HSE06 predicts that H_i near Al$_2$O$_3$/In-terminated InP(001) (1.7 Å into the InP from interface 2, the lower cation-terminated (001) face of InP against Al2O3, bonded to 1 P at charge +1, bonded to 1 P at charge -1) (remark: one site in one model; a metastable level; its depth differs with its charge; this method missed its lab check) has a defect transition level (0/-1) above E$_V$ of InP of 1.32 eV, an E$_C$ − E$_t$ (0/-1, InP) of 0.00 eV, a Fermi level above the amorphous Al$_2$O$_3$ VBM at which charge states 0 and -1 have equal formation energy of 2.62 eV and a depth of the (0/-1) defect level below the conduction band edge of amorphous Al$_2$O$_3$ of 2.82 eV.